Calculated properties

At the r²SCAN+rVV10 level, CH4 adsorbed on bare NiAl(110) (coverage 1.08 per nm², intact) shows a smallest interatomic distance between non-bonded adsorbate C and surface Al atoms of 3.66 angstrom and a largest C-H bond length change upon adsorption of 0.003 angstrom.
At the r²SCAN+rVV10 level, CH4 adsorbed on bare Al(111) (coverage 0.91 per nm², intact) shows a smallest interatomic distance between non-bonded adsorbate C and surface Al atoms of 3.77 angstrom and a largest C-H bond length change upon adsorption of 0.002 angstrom.